Calculated properties

crystal	space group	method	remark	net moment [μB per atom]
PtRh2O4	P42/mmc, tetragonal	r2SCAN	-	0.4
LaNi2B2	C2/c, monoclinic	r2SCAN	-	0.0
DyPd2B	P6222, hexagonal	PBE	4f moments left out	0.0
ZnAlSbTe	Pmc21, orthorhombic	r2SCAN+rVV10	-	0.0
KCeF4	I41/amd, tetragonal	r2SCAN+U	the magnetic order is undecided	0.2
Sb2Te	Cmcm, orthorhombic	r2SCAN+D4	-	0.0
HfMnNi2Be2	Cmmm, orthorhombic	r2SCAN	-	0.5
Hf2Zr3Sb4	P63/mcm, hexagonal	r2SCAN	-	0.0